Simulation summary

[r²SCAN] half-Heusler MgLiSb: bulk modulus = 40 GPa